Calculated properties

When the (10-11) surface of Au2Ni3Sn2 (space group R-3m) (11.0 Å film) is calculated with PBEsol, the density of states within about 0.2 eV of the Fermi level is 0.609 states/eV per atom. When a (11$\bar{2}$0)-oriented film of CoRuNb (roughly 8 Å in thickness, outermost Co sites occupied by Al) is calculated with PBEsol, the density of states within about 0.2 eV of the Fermi level is 0.726 states/eV per atom. When a (10$\bar{1}$0) slab of Ag$_{2}$Pt$_{3}$ (space group P$\bar{3}$m1) (d$_{slab}$ = 9.5 Å) is calculated with SOGGA, the density of states within about 0.2 eV of the Fermi level is 0.857 states/eV per atom. When a (100) slab of NiLa$_{3}$ (space group Pnma) (d$_{slab}$ = 10.5 Å) is calculated with PBEsol, the density of states within about 0.2 eV of the Fermi level is 1.372 states/eV per atom. We ran HSE06 on a (111) slab of tungsten(IV) oxide (space group Fm$\bar{3}$m) (d$_{slab}$ = 14.1 Å) and found that its density of states within about 0.2 eV of the Fermi level is 0.983 states/eV per atom. We ran r2SCAN+rVV10 on a (001) slab of Co$_{4}$ZrGe$_{6}$ (space group I$\bar{4}$2m) (d$_{slab}$ = 4.3 Å) and found that its density of states within about 0.2 eV of the Fermi level is 0.608 states/eV per atom. We ran WC on the (100) surface of Pd3Ag4 (space group Immm) (4.2 Å film) (remark: doubtful) and found that its density of states within about 0.2 eV of the Fermi level is 0.542 states/eV per atom. We ran HSE06 on a (100) slab of GaCoFe (space group I4mm) (d$_{slab}$ = 4.3 Å) and found that its density of states within about 0.2 eV of the Fermi level is 0.228 states/eV per atom, its spin polarisation near the Fermi level is -20.79 % and its largest spin moment on one atom is 3.290 μB. When Ni$_{2}$PtCo$_{3}$Fe$_{4}$ (space group Amm2) is calculated with r2SCAN, the density of states within about 0.2 eV of the Fermi level is 0.756 states/eV per atom, the spin polarisation near the Fermi level is -67.88 % and the largest spin moment on one atom is 3.000 μB. We ran vdW-DF2 on a (11$\bar{2}$0)-oriented film of PdBaAs (roughly 9 Å in thickness, outermost Pd sites occupied by Ni) and found that its density of states within about 0.2 eV of the Fermi level is 0.951 states/eV per atom. We ran HSEsol on the (001) surface of ZrInSn (space group Cmcm) (4.2 Å film) (remark: doubtful) and found that its density of states within about 0.2 eV of the Fermi level is 0.213 states/eV per atom. We ran HSE06 on a (11$\bar{2}$0) slab of NiPtCo$_{4}$ (space group P6/mmm) (d$_{slab}$ = 4.0 Å) (remark: doubtful: the cells may be in different spin or electronic states, so their differences needn't come from the stated change) and found that its density of states within about 0.2 eV of the Fermi level is 0.252 states/eV per atom, its spin polarisation near the Fermi level is -32.89 % and its largest spin moment on one atom is 2.358 μB. When the (010) surface of Y6N5F (space group C2/m) (15.5 Å film) is calculated with PBEsol, the density of states within about 0.2 eV of the Fermi level is 0.260 states/eV per atom. We ran HSE06 on a (010) slab of InRuZr (space group Cmcm) (d$_{slab}$ = 11.8 Å) and found that its density of states within about 0.2 eV of the Fermi level is 0.682 states/eV per atom. When a (110) slab of Cu$_{7}$Rh$_{3}$ (space group C2/m) (d$_{slab}$ = 7.0 Å) is calculated with BEEF-vdW, the density of states within about 0.2 eV of the Fermi level is 1.041 states/eV per atom. When ZnRu$_{4}$Ti$_{5}$ (space group P4/mmm) is calculated with HISS, the density of states within about 0.2 eV of the Fermi level is 0.163 states/eV per atom.